formula  space group  theory  remark  enthalpy of formation [eV/atom]
monoclinic In4GeO8  C2/m  rSCAN  doubtful: it includes the strain energy of another functional's geometry  -1.75
tetragonal NbZrCrN3  I4mm  r2SCAN  not the ground state; doubtful: it includes the strain energy of another functional's geometry  -1.23